At the r2SCAN meta-GGA level, orthorhombic AuIr2La2 (Immm, No. 71) shows a La 5d orbital occupancy per atom of 2.1, an E_F-referenced center of mass of the occupied La 5d partial DOS of -2.98 eV, a La 4f orbital occupancy per atom of 0.2, an E_F-referenced center of mass of the occupied La 4f partial DOS of -2.26 eV, an Ir 5d orbital occupancy per atom of 8.0 and an E_F-referenced center of mass of the occupied Ir 5d partial DOS of -2.55 eV.
At the r²SCAN+U+rVV10 level, K3Ag2MnCl9 (P-3m1) shows a 4d-projected local density of states at the Fermi level per eV per silver atom of 0.77, a 3d-projected local density of states at the Fermi level per eV per manganese atom of 0.16 and a 3p-projected local density of states at the Fermi level per eV per chlorine atom of 0.29.
At the r²SCAN+rVV10 level, monoclinic C15H17NO4 (P21, No. 4) shows a N-site V_zz of -13.2 ×10²¹ V/m², a nitrogen electric field gradient (EFG) asymmetry parameter of 0.04, an absolute value of the nuclear quadrupole coupling constant of nitrogen of 6.54 MHz and a max. NQR freq. (N) of 4.98 MHz.
At the r2SCAN meta-GGA level, Hf5AgSn3 (P63/mcm) shows a minimum Hf–Ag interatomic distance of 2.86 Å, a minimum Hf–Sn interatomic distance of 2.92 Å and a NN Hf–Hf separation of 2.93 Å.
At the r²SCAN+rVV10 level, rhombohedral In4MgGeSe8 (R3m, No. 160) shows a Se 4p orbital occupancy per atom of 4.6 and an E_F-referenced center of mass of the occupied Se 4p partial DOS of -2.99 eV.
At the r2SCAN meta-GGA level, Np2N2Se (P-3m1) shows a minimum Np–N interatomic distance of 2.27 Å and a minimum Np–Se interatomic distance of 3.03 Å.
According to r²SCAN+rVV10, orthorhombic ordered K0.6Na0.4I (Immm, No. 71) has an electron effective mass along a of 0.32 m_e, an effective electron mass in the c direction of 0.32 m_e and an electron effective mass along the b axis of 0.33 m_e.
According to r²SCAN + spin-orbit coupling, Sc2O2Se (Fddd) has a valence-band spin splitting of 0.00 meV, a spin-splitting parameter α of the valence band of 0.00 eV Å, an energy separation of the spin-split conduction bands of 0.00 meV and a conduction-band spin-splitting coefficient α of 0.00 eV Å.
According to r2SCAN meta-GGA, AgMgIrCl6 (P-31c) has an Ag 4d orbital occupancy per atom of 9.9, a band center ε_4d − E_VBM of occupied Ag states of -2.16 eV, an Ir 5d orbital occupancy per atom of 7.4, a band center ε_5d − E_VBM of occupied Ir states of -2.24 eV, a Cl 3p orbital occupancy per atom of 5.5 and a band center ε_3p − E_VBM of occupied Cl states of -3.40 eV.
At the r2SCAN meta-GGA level, Sr3Ga2Al3 (P63/mmc) shows a reflectance at 450 nm of 51 %, a reflectance at 550 nm of 55 %, a reflectance at 633 nm of 54 % and a reflectance at 650 nm of 52 %.
At the r2SCAN meta-GGA level, hexagonal ordered Ba0.5Ca0.5Pt4B (P6/mmm, No. 191) shows an energy width ΔE of the hyperbolic window of 0.00 eV and a mean imaginary dielectric constant ε₂ due to interband transitions at wavelengths of 800 to 2500 nm of 34.
According to r2SCAN meta-GGA, orthorhombic RuCrV (Amm2, No. 38) has a net spin moment of 0.35 μ_B/atom.